| compound | space group | case | method | remark | result | measured |
|---|---|---|---|---|---|---|
| PbCdTeO6 | #149 | - | GGA-PBEsol | doubtful | static dielectric constant κ 14.1 | - |
| CsPdO6I | P312 | - | LDA | - | effective mass of electrons 1.62 mₑ | - |
| Pb2SiGe2C | P3m1 | - | PET-MAD-S 1.6 (machine-learned potential) | - | volume 23.8 Å3/atom | - |
| tin titanium telluride SnTiTe4 | #10 | at a pressure of 1.5 GPa | HSE06+D3(BJ) | - | calculated energy band gap 0.00 eV | - |
| Mn2N (dimanganese nitride) | #194 | +2.4% (0001) biaxial strain | HSE12s | - | softest optical mode frequency at q = 0 (negative if unstable) 116.6 cm-1 | - |
| intermetallic ZrTi2Mo | #123 | - | PBEsol+DMFT | - | maximum long-time d-shell magnetic moment in the paramagnetic phase 0.163 μ_B; max. instantaneous d moment 1.757 μ_B; m*/m_band 1.121 | - |
| tin selenide Sn4Se5 | #87 | - | GGA-PBEsol | - | average DOS within approximately ±0.2 eV of the Fermi level 0.500 states/eV per atom; Hill-averaged shear modulus G_H 17.26 GPa; E_Hill 46.00 GPa; C11 82.67 GPa; C12 26.64 GPa; C13 24.66 GPa | - |
| Pt2ZrS2Se4 | #156 | - | rVV10 | - | ΔE_f -0.75 eV/atom | - |
| barium lanthanum tantalum sulfide Ba2LaTaS6 | #148 | - | HSE06 | doubtful: the cell is unstable against strain in DFT | C11 101.5 GPa; C12 57.87 GPa; C13 39.58 GPa; C33 83.56 GPa; C44 8.90 GPa | - |
| full-Heusler Co2FeGe | - | - | PBEsol+SOC | - | average DOS within approximately ±0.2 eV of the Fermi level 1.099 states/eV per atom; largest on-site spin moment 2.796 μ_B; maximum absolute m_orb over all atomic sites 0.071 μ_B | - |
| cadmium tin sulfide CdSnS3 | #148 | - | LDA | - | hole effective mass m_h* harmonically averaged over directions 0.763 mₑ; Hill-averaged shear modulus G_H 18.21 GPa; E_Hill 50.43 GPa; C11 131.9 GPa; C12 72.44 GPa | - |
| HgSr2O2Cl2 | #12 | - | GGA-PBEsol | - | calculated minimum direct energy gap 3.826 eV | - |
| hafnium zirconium ruthenium nitride Hf2ZrRuN4 | #99 | - | HSE06 | - | calculated energy band gap 0.00 eV | - |
| intermetallic HfZrCu | #123 | - | LDA | - | ΔE_f -0.15 eV/atom | - |
| SrAuZn2Sn | Imm2 | - | r²SCAN | - | cell length a 4.370 Å; lattice parameter b 4.437 Å; unit-cell parameter c 11.53 Å; calculated density 7.935 g cm⁻³; average nearest-neighbor distance 2.770 Å | - |
| Pd2CuAl | Fmmm | - | GGA-PBEsol | - | volume 13.4 Å3/atom | - |
| calcium cadmium copper oxide CaCdCu4O6 | #25 | +3% biaxial strain parallel to (100), zero out-of-plane strain | HSE06 | - | average DOS within approximately ±0.4 eV of the Fermi level 0.210 states/eV per atom; elastic strain energy 10.19 meV per atom; mean in-plane stress σ_∥ (positive = tensile) 4.307 GPa | - |
| intermetallic RuPt4 | #87 | - | r²SCAN | - | average DOS within approximately ±0.2 eV of the Fermi level 1.286 states/eV per atom | - |
| BaCuIn | P-6m2 | - | PET-MAD-S 1.6 (machine-learned potential) | - | C44 16.98 GPa; Poisson's ratio (Hill) 0.396; polycrystalline longitudinal sound velocity 2.890 km/s; v_t (polycrystal) 1.197 km/s; Debye characteristic temperature from elastic data 129.7 K | - |
| intermetallic W2CoIr3 | #166 | at the lattice parameters of Nb2CoIr3 | AM05 | - | total magnetic moment per atom 0.24 μB per atom | - |
| zinc-blende gallium(III) nitride | - | +3% (110) biaxial strain | HSE06 | - | calculated minimum direct energy gap 2.459 eV | unstrained GaN (zincblende, F-43m): band gap 3.3 eV (0 K) |
| BaSrSe2O6 | R-3 | - | HSE06 | - | compression modulus 46 GPa | - |
| Zn3HgSTe3 | #156 | - | revPBE0 | - | calculated energy band gap 1.24 eV | - |
| ZrPtPb | F-43m | - | GGA-PBEsol | without LO-TO splitting | maximum zone-center phonon frequency (no LO-TO splitting) 175 cm-1 | - |